compound & space group & case & method & result \\
\hline
tetragonal Ag$_{2}$Zn$_{5}$Al & I4/mmm, No. 139 & neutral antisite Ag on the Al sublattice (Ag$_{Al}$), cell size N$_{atoms}$ = 32 & DFT-HSE06 & DOS within ~0.4 eV of E$_{F}$ 0.227 states/eV per atom \\
antifluorite Li$_{2}$S & - & neutral vacant S site (Va$_{S}$), cell size N$_{atoms}$ = 48 & HSE06@PBE & calculated largest E$_{g}$ near the Fermi energy 2.381 eV; calculated highest occupied to lowest unoccupied eigenvalue gap 1.822 eV \\
monoclinic Ti$_{3}$VC$_{2}$N$_{2}$ & C2/m, No. 12 & - & DFT-HSE06 & DOS within ~0.2 eV of E$_{F}$ 0.364 states/eV per atom \\
triclinic Pt$_{3}$Ge$_{2}$Si$_{2}$ & P-1, No. 2 & - & DFT-PBEsol & DOS within ~0.4 eV of E$_{F}$ 0.303 states/eV per atom \\